* BaK3Te7Y3 (P3m1, #156), reaction: release_Te: the RPA on a reaction (on r2SCAN's orbitals) energy needed to release solid Te (RPA) 3.02 eV per Te atom